Simulation summary

Task: estimate the DFT (LDA) result for ZrPd2P2 (zirconium palladium phosphide) (space group P-3m1, #164).
Answer: calculated electronic band gap 0.0 eV

Task: estimate the DFT-HSE06 result for Au2InAlS2Se2 (space group C2, #5).
Answer: calculated electronic band gap 2.4 eV

Task: estimate the DFT-PBEsol result for TaNb3SbN3 (space group Cm, #8).
Answer: calculated electronic band gap 0.0 eV

Task: estimate the DD-r²SCANH result for RbAlAsH (space group P3m1, #156).
Answer: calculated electronic band gap 3.4 eV